Crystal	Space group	Case	Method	Remark	Defect formation energy [eV]
La3W2N6	I4/mmm, no. 139	neutral B interstitial defect (B_i), 33-atom supercell, referenced to the pure elements	r2SCAN+SOC	doubtful: it includes the strain energy of another functional's geometry	1.19